Simulation summary

amorphous InGaZnO4, In atom (bonded to 6 O; 3.58 Å from the defect) at an O vacancy (charge 0; the missing O was bonded to 3 In and 1 Ga; nearest metals In at 1.7 Å, In at 2.2 Å, Ga at 2.2 Å, In at 2.3 Å and Ga at 3.5 Å) / r²SCAN (remark: such values missed their lab check, which had only other elements; a learned potential made the glass; it may ionize in a larger cell) / C_Q(¹¹⁵In): 239 MHz / η_Q: 0.48